First-principles data

With MS2, we obtain for a neutral vacancy on the Ge sublattice in As2Ge2Te5 (space group P-3m1) (36-atom cell, from the pure elements) (remark: doubtful: it includes the strain energy of another functional's geometry) a formation energy of 0.6 eV.